We ran r²SCAN on orthorhombic GaH2PuRu in Cmcm and found that its EFG V_zz (Ru) is 7.75 ×10²¹ V/m², its EFG asymmetry parameter η at the Ru site is 0.85, its Ru NQCC (absolute value) is 86.2 MHz, its highest-frequency Ru NQR line is 23.4 MHz, its EFG V_zz (Ga) is -3.69 ×10²¹ V/m² and its EFG asymmetry parameter η at the Ga site is 0.43.